DFT results

Experimentally, unstrained MgSe (rock salt, Fm-3m) has a density of 4.21 g/cm³. We ran r2SCAN on tetragonal MgSe (space group #136) (biaxially strained by +0.8% in the (100) plane) and found that its unit cell dimension c is 4.305 Å, its density ρ is 3.128 g cm⁻³, its ⟨d$_{NN}$⟩ is 2.560 Å, its minimum first-shell distance around Se is 2.560 Å and its longest Se–neighbour distance in the first coordination sphere is 2.595 Å.
We ran MACE-MPA-0 (machine-learned potential) on tetrataenite (FeNi) (+3% [100] uniaxial strain, lateral dimensions fixed) and found that its lowest Γ-point phonon frequency excluding acoustic modes (imaginary reported as negative) is 159.6 cm⁻¹.
When trigonal ordered GaAs$_{0.5}$Sb$_{0.5}$ (space group #156) (2 GPa) is calculated with r2SCAN, the mean atomic volume is 25.0 Å³/atom.
When orthorhombic GaZr$_3$ (space group #59) is calculated with PBEsol (remark: without LO-TO splitting), the highest Γ-point phonon frequency is 209 cm⁻¹.
When monoclinic ordered Cs$_{0.5}$Rb$_{0.5}$LiSnS$_2$ (space group #8) is calculated with r2SCAN, the lowest Γ-point phonon frequency excluding acoustic modes (imaginary reported as negative) is 25.79 cm⁻¹, the orientationally averaged electronic relative permittivity ε$_r$,∞ is 4.596 and the mean long-wavelength refractive index is 2.144.
When LiAgTa2S6 (space group R3) is calculated with PBEsol, the formation enthalpy is -0.80 eV atom⁻¹.
When Al2PAs (space group P3m1) is calculated with r2SCAN, the mean atomic volume is 21.6 Å³/atom.
When rhombohedral La$_6$MoO$_{12}$ (space group #148) (biaxially strained by -0.75% in the (10$\bar{1}$0) plane) is calculated with LDA, the computed minimum direct energy gap is 2.472 eV.
We ran HSE06 on tetragonal Ag$_2$Ga$_2$Sc (space group #139) and found that its lowest Γ-point phonon frequency excluding acoustic modes (imaginary reported as negative) is 78.56 cm⁻¹.
When CaInAuAl (space group Cmc21) is calculated with r2SCAN, the density ρ is 7.257 g cm⁻³, the ⟨d$_{NN}$⟩ is 2.809 Å, the lattice parameter a is 4.487 Å, the unit-cell edge length b is 10.60 Å, the unit cell dimension c is 7.290 Å and the mean distance between the indium site and the 12 closest atoms is 3.152 Å.
When rhombohedral CuGaSr$_2$ (space group #160) is calculated with HISS, the computed band gap is 0.00 eV.
We ran PET-MAD-S 1.6 (machine-learned potential) on rhombohedral Al$_2$Ga$_4$InN$_7$ (space group #160) and found that its VRH shear modulus G is 144.5 GPa, its aggregate Young's modulus Y (VRH) is 362.2 GPa, its single-crystal elastic constant C11 is 490.7 GPa, its single-crystal elastic constant C12 is 152.8 GPa, its single-crystal elastic constant C13 is 90.13 GPa and its single-crystal elastic constant C33 is 552.7 GPa.